Computed values

## La4Ag3Ga2 (space group P-3m1)
r²SCAN results
electrons per atom (filled shells, Ga 4s): 1.2
band centre from the Fermi level (filled shells, Ga 4s): -5.98 eV
electrons per atom (filled shells, Ga 4p): 2.2
band centre from the Fermi level (filled shells, Ga 4p): -1.36 eV

## C14H14Cu2I2N4 (space group P-1)
r2SCAN+rVV10 results
gap slope with pressure: -37.1 meV/GPa
calculated gap slope with log volume: 0.58 eV
calculated least direct gap slope with log volume: 0.12 eV
hydrostatic bulk modulus: 15.7 GPa

## FrV2Cl8 (space group C2/m)
r2SCAN+U+rVV10 results
field gradient Vzz (Fr): 3.19 ×10²¹ V/m²
field gradient's asymmetry (Fr): 0.95
field gradient Vzz (V): 3.74 ×10²¹ V/m²
field gradient's asymmetry (V): 0.13
quadrupole coupling size (V): 4.70 MHz
highest NQR line (V): 1.01 MHz

## Bi2Co2O7 (space group Fd-3m)
r2SCAN+U results
absorption of a small sphere in water (400 to 700 nm): 14 μm²/μm³
absorption of a small sphere in water (700 to 1350 nm): 4.5 μm²/μm³

## Sc5AgGa2 (space group I4/mcm)
r²SCAN results
states at the Fermi level: 0.90 per eV per atom

## CsRb2CrO4 (space group I-42m)
r2SCAN+U results
quadrupole coupling size (Rb): 32.7 MHz
highest NQR line (Rb): 16.4 MHz
field gradient Vzz (Cr): -7.95 ×10²¹ V/m²
field gradient's asymmetry (Cr): 0.00
quadrupole coupling size (Cr): 28.8 MHz
highest NQR line (Cr): 14.4 MHz

## Ca2Au4Ga3Ge (space group P-4m2)
r²SCAN results
plasma frequency: 5.08 eV
rms Fermi velocity: 7.47 ×10⁵ m/s
resistivity times mean free path: 15.0 ×10⁻¹⁶ Ω m²
lowest plasma frequency: 2.32 eV
highest plasma frequency: 6.00 eV
resistivity times mean free path along best axis: 10.9 ×10⁻¹⁶ Ω m²

## Ti9Ga2Al (space group P4/mmm)
r²SCAN results
mean Bader charge (Ti): 0.53 e
mean Bader charge (Ga): -1.69 e
mean Bader charge (Al): -1.36 e

## SmAu2Al2 (space group P4/nmm)
r²SCAN results
shear modulus: 42.1 GPa
Young's modulus: 112 GPa
Poisson ratio: 0.33
density: 10 g/cm³
hydrostatic bulk modulus: 111 GPa
universal anisotropy index: 0.25

## Cu2Co3Mn3O16 (space group Cm)
r2SCAN+U results
electrons per atom (filled shells, O 2p): 4.8
band centre from the valence band top (filled shells, O 2p): -3.00 eV

## MgH2F6 (space group C2/c)
r2SCAN shifted to the HSE06 gap results
refractive index at long wavelengths: 1.35
electronic permittivity: 1.82
refractive index at 589 nm: 1.35
birefringence at long wavelengths: 0.127
birefringence at 589 nm: 0.132
Abbe number: 100

## Ba3YMo2O9 (space group Cm)
r2SCAN+U results
magnetic moment: 0.00 μB/atom